First-principles data

Mn9Co8Al18Ge (C2/m) was studied in DFT (r2SCAN), where its atomic volume equals 12.8 Å3/atom.
Within DFT (r2SCAN), a neutral O vacancy in ZrTi2O6 (P1) (O-rich) is found to have a ΔEf of 5.46 eV.